Q: What does LDA give for NbWSe4 (C2/m) (remark: doubtful)?
A: The DOS within ~0.4 eV of E_F is 0.463 states/eV per atom.